First-principles data

Calculations on a free-standing 0.71 nm thick (111) film of Au (Fm-3m) (3 atomic layers, with 6.8 F atoms/nm² adsorbed in an ordered layer on the top face, 300 K, current along [1-21]) with r2SCAN (remark: not checked against measurements) yield a width-normalized ballistic conductance of 6.68 G₀/nm, a ballistic electrical conductance divided by cross-section area of 0.724 ×10¹⁵ S/m², a (G_bal/A)/(G_bal/A)_bulk of 0.836, a σ/σ_bulk (same constant τ) of 0.705 and a G_bal/G_bal,clean along the same crystal direction of 0.805.
With r2SCAN, we obtain for V_Ga close to the interface of Al2O3 on the Ga-terminated (001) face of GaAs (0.1 Å into the GaAs from interface 1, the upper cation-terminated (001) face of GaAs against Al2O3, at a site bonded to 2 As + 3 O, Fermi level at the VBM of GaAs, against α-Ga) (remark: one site in one model; includes a wider rearrangement of the stack; not converged with the cell's size; not checked against measurements) a formation energy (q = 0) of 3.12 eV, a formation energy (q = -2) of 3.46 eV and a formation energy (q = -3) of 3.84 eV.
With HSE06, we obtain for Pd on Ga's site in CuAu-I ordered InGaAs2 (P-4m2) (an ordered alloy, in its lowest form at each charge) (remark: the spin is unsure; not checked against measurements) a relaxation volume in charge state -1 with the Fermi level at the valence band maximum of -3.1 Å³, a defect relaxation volume in charge state -1 at E_F = E_CBM of -19.7 Å³, a gradient of formation energy against tensile biaxial strain, (001) plane, charge -1, p-type limit (E_F at VBM) of -82 meV/% and a dE_f/dε under uniaxial stress ∥ [100] (tetragonal setting, tensile ε > 0, charge state -1, E_F = E_VBM) of -40 meV/%.
Calculations on a N–N defect pair (N_O–N_O) in alpha-quartz GeO2 (in its lowest form at each charge) with HSE06 (remark: not checked against measurements) yield a transition level ε(0/1+) measured from the VBM of 3.13 eV, a d(E_T − E_V)/dp, +1/0 level of 23 meV/GPa and a rate of change with pressure of E_C − E_T for the (+1/0) level of 33 meV/GPa.
With HSEsol, we obtain for a P–Al defect pair (P_Si–Al_Si) in zircon (ZrSiO4) (in its lowest form at each charge) (remark: the pair may not be bound; not checked against measurements) a transition level ε(2-/0) measured from the VBM of 5.97 eV, a d(E_T − E_V)/dp, 0/-2 level of 24 meV/GPa and a rate of change with pressure of E_C − E_T for the (0/-2) level of 1 meV/GPa.
With DD-PBE0 on HSE06 geometries, we obtain for a vanadium-for-In substitution in cubic In2O3 (charge 0, spin 1, on the In site with 6 O at a mean 2.19 Å, about C2 symmetry, nucleus: In with 6 O at 2.14 to 2.23 Å, 3.33 Å from the atom with the most spin, mean of 2 alike) (remark: rough, as it's sensitive to the k-mesh; the isotropic part lacks core polarization) a Fermi contact hyperfine parameter a of ¹¹⁵In of 61.6 MHz and an axial component of the ¹¹⁵In hyperfine tensor, (A∥ − a_iso)/2 of 1.22 MHz.
Calculations on the reaction Si-O + NH3 → Si-NH2 + H-O of one molecule with one Si-O bond in a-TiSi2O6 (at one 1.61 Å bond picked for a low product, with the attacked Si bonded to 4 O, and the leaving O to 1 Si and 1 Ti at an angle of 159° to the bond) with PBE0-D3(BJ) on r2SCAN+rVV10 geometries (remark: barely checked against measurements; a learned potential made the glass; other bonds change too; probably about 0.2 eV too low, to judge by coupled cluster on molecules; the search is unsure in glasses with a metal; the highest of 3 saddles) yield an activation energy E_a from the lowest-energy pre-reaction state at the bond of 0.65 eV.
Calculations on a vacancy of B next to interstitial H in BN (F-43m) (charge 0, spin 1, about C3v symmetry, nucleus: N with 1 H at 1.02 Å and 3 B at 1.55 Å, 2.76 Å from the atom with the most spin) with HSE06 yield a nitrogen-14 hyperfine interaction tensor eigenvalue closest to zero of -3.03 MHz, an intermediate-magnitude principal value of the ¹⁴N hyperfine tensor of -3.03 MHz, a principal ¹⁴N hyperfine coupling constant of largest magnitude of -3.87 MHz and a part of the ¹⁴N hyperfine constant a_iso due to core-electron spin polarization of -0.06 MHz.
Calculations on the ligand transfer F* + Si(CH3)3(OCH3) → OCH3* + SiF(CH3)3, which hands OCH3 to a top Al atom (originally bonded to 3 O and 3 F) on fluorinated alpha-Al2O3(0001), 15.3 F/nm² (1.37 nm² cell) with r2SCAN+rVV10 (remark: a surface atom is also pulled from its site; the product has a lower form) yield a reaction ZPE change, ΔZPE_rxn (separated products minus separated reactants) of -0.02 eV.
With r2SCAN, we obtain for a vacant In site with 2 hydrogen atoms introduced, located close to where amorphous Al2O3 meets the (001) face of bixbyite In2O3 (3.7 Å into the bixbyite In2O3 from interface 1) (remark: one site in one model; this method missed its lab check) a d(O-H), q = -1 of 0.971 Å, a harmonic O–H stretching wavenumber in charge state -1 of 3682 cm^-1, an anharmonically corrected O-H stretching frequency, q = -1 of 3507 cm^-1, a harmonic O–deuterium stretch wavenumber, q = -1 of 2681 cm^-1 and an O-D stretch frequency including anharmonicity, defect charge -1 of 2587 cm^-1.
With rev-vdW-DF2, we obtain for an ordered monolayer of the carboxylic acid C7HF5O2 (R-COOH → RCOO* + ½ H2, R = pentafluorophenyl) on adsorbate-free Pt(111) surface (4.28 molecules per nm², 2 per cell) (remark: this kind of calculation missed its lab check; such tilts were far too large) an average chain tilt angle with respect to the surface normal of 2 degrees.
With transition-state theory on r2SCAN+rVV10, we obtain for a single sulfur adatom on a bare AlN(10-10) surface (remark: this method missed its lab check on barriers) a k_hop per path along the easiest direction (T = 25 °C) of 5.1e-12 s⁻¹, a k_hop per path along the easiest direction (T = 100 °C) of 4.1e-07 s⁻¹, a k_hop per path along the easiest direction (T = 250 °C) of 0.16 s⁻¹ and a k_hop per path along the easiest direction (T = 400 °C) of 210 s⁻¹.
With ωB97M-V/C-PCM//B3LYP-D4, we obtain for the wet-etch step in which aqueous HF2⁻ and NH4⁺ together break the Sn-O bond of the SnO2 model Sn(OH)3-OSn(OH)3 (3 further explicit waters, etchant at 1 mol/L, its parts already together, a path on which the metal first binds the new group) (remark: this method missed its lab check; the change with temperature is unreliable; the metal has fewer neighbors than in many solids, so may react far more easily than its film; the metal may hold too few waters; ωB97M-V's barriers on metals are below measured ones; forms with a further bridge, which can be much lower, were left out) a decadic logarithm of the Eyring–Polanyi rate per bond in s⁻¹ at 80 °C with the pre-formed etchant complex at 1 mol dm⁻³ of 5.7.
With r2SCAN, we obtain for an O atom (bonded to 3 Ga; 3.92 Å from the defect) at interstitial H (charge +1; as a hydroxyl; nearest metals Ga at 2.4 Å, Zn at 2.5 Å, Ga at 3.1 Å, Ga at 3.2 Å and Ga at 3.3 Å) in amorphous 1:4:1 indium-gallium-zinc oxide (remark: not checked against measurements; a learned potential made the glass; includes a lasting rearrangement of the glass; without the cell's charged background, about 0.2 eV higher per unit of positive charge; with the core hole its sign may differ) an initial-state O 1s core-level binding energy shift relative to the O average in the defect-free film of 0.62 eV and an O 1s BE shift (initial state only, same atom, defective minus pristine) of 0.22 eV.
Calculations on gaseous AlCl2(NMe2) (name: dichloro(dimethylamido)aluminium) with binary-encounter-Bethe (BEB) theory on G0W0 levels//ωB97X-D3(BJ) (remark: not checked against measurements) yield a σ_ion (total, electron impact, 70 eV) of 17.6 Å², a σ_ion (total, electron impact, 100 eV) of 16.9 Å², a σ_ion (total, electron impact, 200 eV) of 13.1 Å², a σ_ion (total, electron impact, 500 eV) of 7.56 Å² and a σ_ion (total, electron impact, 1000 eV) of 4.54 Å².
With HSE06-D3(BJ) on r2SCAN+rVV10 geometries, we obtain for an isolated N2 molecule on free-standing monolayer 1H-WS2 with two missing S atoms, one from each face and as near each other as the lattice allows (remark: r2SCAN+rVV10 missed its lab check on the few such cases measured; one such state, which may not be the lowest) a ΔE for dissociative chemisorption from the free gas of -2.69 eV.